{"compound": "AbC–BccB-stacked parallel van der Waals heterobilayer of GaSe-type AlSe on PtSe₂", "system": "sites labeled bottom to top, uppercase for anions and lowercase for cations, strained to the same lattice parameter", "method": "HSE06 on r2SCAN+rVV10 geometries", "remark": "not checked against measurements", "valence band maximum relative to the vacuum above (at 0.24 of the way from Γ to K) [eV]": -5.918, "share of the valence band maximum on layer 1 from the bottom [%]": 64, "share of the valence band maximum on layer 2 from the bottom [%]": 36, "conduction band minimum relative to the vacuum above (at 0.44 of the way from Γ to M) [eV]": -4.071, "share of the conduction band minimum on layer 1 from the bottom [%]": 97, "share of the conduction band minimum on layer 2 from the bottom [%]": 3}
{"compound": "bilayer of GaSe-type GaInS2 (S-Ga-In-S from the bottom) on SnSe2 in AbC BaaB stacking", "system": "sites labeled bottom to top, uppercase for anions and lowercase for cations, strained to the same lattice parameter", "method": "LDA", "remark": "not checked against measurements", "valence band maximum relative to the vacuum above [eV]": -6.316, "conduction band minimum relative to the vacuum above [eV]": -5.745}